r2SCAN meta-GGA predicts that an O atom (bonded to 1 In and 3 Zn; 2.57 Å from the defect) at an O vacancy holding two H (charge 0; as two H on metals; the missing O was bonded to 2 In, 1 Ga and 1 Zn; nearest metals Ga at 2.1 Å, In at 2.2 Å, Zn at 2.3 Å, In at 2.5 Å and Zn at 3.2 Å) in amorphous InGaZnO4 (remark: not checked against measurements; a learned potential made the glass; with the core hole its sign may differ) has an initial-state O 1s binding energy relative to the average for oxygen in the defect-free film of 0.04 eV and an O 1s binding energy shift in the initial-state approximation, relative to the same atom without the defect of 0.09 eV.